First-principles data

Hf$_{4}$CdC$_{2}$As (P$\bar{6}$m2) | DFT-r2SCAN | reflectance at 589 nm: 44.11 % | refractive index at 193 nm: 1.992 | extinction coefficient at 193 nm: 1.771
BaAgPO$_{4}$ (P$\bar{4}$2c) | DFT-HSE06 | reflectance at 589 nm: 5.010 % | refractive index at 589 nm: 1.577 | extinction coefficient at 589 nm: 0.000 | refractive index at 193 nm: 1.730 | extinction coefficient at 193 nm: 0.131